harmonic transition-state theory on optB88-vdW//rev-vdW-DF2 predicts that *MoCl4 + *Al → *MoCl3 + *AlCl on Mo(110) (remark: the same calculation in rev-vdW-DF2 missed its lab check on barriers; the saddle is only one stage's, and another may be higher; DFT didn't follow the whole path) has a base-10 logarithm of the per-site forward rate constant in s⁻¹ at 200 °C and unit coverages of 7.2, a base-10 logarithm of the per-site forward rate constant in s⁻¹ at 300 °C and unit coverages of 8.3, a base-10 logarithm of the per-site forward rate constant in s⁻¹ at 400 °C and unit coverages of 9.0 and a log10(k_rev/s⁻¹) at 300 °C, per site at unit coverages of 12.2.

harmonic transition-state theory on r²SCAN+rVV10//rev-vdW-DF2 gives the reaction Ru(CF3C(O)CC(CF3)O)(hfac)(CO)2* → Ru(hfac)(CO)2* + CF3C(O)CC(CF3)O* on Ru(0001) (hfac: hexafluoroacetylacetonate) (remark: the same calculation in rev-vdW-DF2 missed its lab check on barriers; close to its periodic image, so may depend on the cell's size) a decadic logarithm of the forward rate coefficient in s⁻¹ at 200 °C of 2.7, a decadic logarithm of the forward rate coefficient in s⁻¹ at 300 °C of 4.4, a decadic logarithm of the forward rate coefficient in s⁻¹ at 400 °C of 5.7 and a log10(k_rev/s⁻¹) at 300 °C, per site at unit coverages of -1.7.